Task: estimate the EAM (force field) result for PtCuAl4 in Cmme, #67 (remark: doubtful: it relaxed to a cell whose proportions differ from the given one's by over 8%).
Answer: V/N 16.5 Å3/atom

Q: What does r²SCAN give for a neutral O vacancy (site 2 of 3) in Ba3Zr2O7 in I4/mmm (24-atom cell, from the pure elements)?
A: The formation enthalpy is 6.84 eV.

Q: What does PET-OMat-S+D3(BJ) (machine-learned potential) give for indium incorporated on the molybdenum sublattice (InMo) in ordered W0.5Mo0.5S2 in P-6m2, #187 (1 in 4)?
A: The ΔE_sub is 4.78 eV.

Task: estimate the GGA-PBEsol result for NaAgSc2Te3Se in P4/mmm.
Answer: enthalpy of formation -0.90 eV atom⁻¹